DFT results

We ran MACE-MPA-0 (machine-learned potential) on Hf4N7Ti3 (R3m) and found that its modulus of rigidity (Hill average) is 141.8 GPa, its E_Hill is 361.3 GPa, its elastic tensor component C11 is 456.8 GPa, its elastic tensor component C12 is 169.3 GPa, its elastic tensor component C13 is 180.8 GPa and its elastic tensor component C33 is 419.0 GPa.